Ru(0001), with a quarter layer of O in hcp hollows (2×2), surface Ru atom (bonded to H and 9 Ru, and to C of the adsorbate; 1.0 Å below the adsorbate-free surface's top heavy atom) beside the adsorbed product of the step Ru(dmbd)(CO)3 → C9H9O3Ru* + H* (Ru(dmbd)(CO)3 dissociates at a C-H bond of one of the diene's methyls; dmbd = 2,3-dimethylbutadiene), coverage 0.99 per nm²; r2SCAN+rVV10 (remark: the product may have lower forms); d(Ru–H): 1.81 Å; length of the shortest ruthenium–ruthenium bond: 2.65 Å; Ru-Ru bond length (max): 2.80 Å; Ru(surface)-C(adsorbate) bond distance: 2.26 Å
RuAl(110) (clean surface), surface Ru atom (bonded to H, 6 Al and 4 Ru, and to C of the adsorbate; 0.1 Å above the adsorbate-free surface's top heavy atom) beside reacted SiMe3(OMe) (split into C3H9OSi (on Al and Ru) and CH3 (on Al and Ru)), coverage = 1.00/nm2; r2SCAN+rVV10 (remark: other products may be lower); d(Ru–H): 2.06 Å; shortest Ru-Al bond distance: 2.55 Å; length of the longest ruthenium–aluminum bond: 2.65 Å; length of the shortest ruthenium–ruthenium bond: 2.95 Å; Ru-Ru bond length (max): 3.04 Å; Ru(surface)-C(adsorbate) bond distance: 2.29 Å